r²SCAN+D3(BJ) gives CsRb2KH4 (cesium rubidium potassium hydride) in #123 a ΔEf of -0.28 eV atom⁻¹.
GGA-PBEsol gives In2AlAsSb2 in #119 (+4.5% (001) biaxial strain) (remark: without LO-TO splitting) a highest-frequency Γ mode without LO–TO splitting of 292 cm-1.
r²SCAN predicts that InGa2PAs2 in I-4m2 has a softest optical mode frequency at q = 0 (negative if unstable) of 60.83 cm-1, a κl,avg (300 K) of 20.00 W/mK, a lattice thermal conductivity perpendicular to the c axis at 300 K of 21.54 W/mK and a directionally averaged lattice thermal conductivity at 300 K without isotope scattering of 20.18 W/mK.
r²SCAN gives Mg2GaPN4 in #31 a lattice parameter a of 6.144 Å, a b-axis length of 5.633 Å, a cell parameter along the c axis of 5.075 Å, a density of 3.882 g/cm³, a ⟨dNN⟩ of 1.780 Å and an avg. distance from P to its 4 NNs of 1.662 Å.
r²SCAN predicts that CdIn2SiO6 in #148 has an atomic volume of 11.4 Å^3/atom.
GGA-PBEsol predicts that In4Al3P6Bi in Cm has a ΔEf of -0.26 eV atom⁻¹.
r²SCAN+rVV10 predicts that Mo3Se3S2Te in #1 (remark: doubtful) has an effective mass of electrons of 0.72 m₀.
r²SCAN gives Au2AsPO8 in #5 (uniaxial strain ∥ [010]: +2.4%) a softest optical mode frequency at q = 0 (negative if unstable) of 90.84 cm-1, a mean high-frequency relative permittivity of 3.909 and a n_avg (long-wavelength limit, mean over directions) of 1.977.
r²SCAN0 gives MgCN2 in #166 a theoretical VBM–CBM gap of 6.11 eV.
HSE06+D3(BJ) gives HgGaBr4 (mercury gallium bromide) in #2 (pressure: 3 GPa) a theoretical VBM–CBM gap of 3.37 eV.
optPBE-vdW predicts that Nb5Pd in Cmmm has an atomic volume of 17.7 Å^3/atom.
HSE06 gives hcp Ag (shear strain of +2.25% between the [11-20] and [0001] directions) a softest optical mode frequency at q = 0 (negative if unstable) of 68.90 cm-1.